CuTh2Te6 (Pm) by r2SCAN+rVV10 => enthalpy of formation -1.0 eV per atom
trigonal FeO2 (P-31m) by r2SCAN+U => net spin moment 0.2 Bohr magnetons per atom
orthorhombic CoIrOs2Re4 (Amm2) by r2SCAN => volumetric mass density 20.61 g/cm^3, atomization energy per atom 7.39 eV per atom, density of states at the Fermi energy 0.363 per eV per atom
hexagonal Be5Mn4Ni3 (P-6m2) by r2SCAN => enthalpy of formation -0.2 eV per atom
hexagonal B4BeW (P6/mmm) by r2SCAN => volume per atom 8 Å³ per atom
orthorhombic PZr3 (Pnma) by PBEsol => enthalpy of formation -0.9 eV per atom
rhombohedral Cl6InK3Mn (R-3m) by r2SCAN+U+rVV10 => enthalpy of formation -1.8 eV per atom
hexagonal C2KN3 (P-62m) by r2SCAN => net spin moment 0.0 Bohr magnetons per atom